Calculated properties

Crystal	Theory	Remark	log10 rate constant (cm3 molecule-1 s-1, 100 °C, high-P limit)	log10 rate constant (cm3 molecule-1 s-1, 200 °C, high-P limit)	log10 rate constant (cm3 molecule-1 s-1, 300 °C, high-P limit)	log10 rate constant (cm3 molecule-1 s-1, 400 °C, high-P limit)
gas-phase abstraction from HfI₄ by CH₃ to form HfI₃ and CH₃I	transition-state theory with Eckart tunneling on ωB97M-V//ωB97X-D3(BJ)	not checked against measurements; in ωB97M-V at 300 °C it's limited by the products' separation, so only an upper bound; part of the path wasn't followed, so the barrier may be higher; strong spin-orbit coupling is left out	-22.9	-19.7	-17.9	-16.8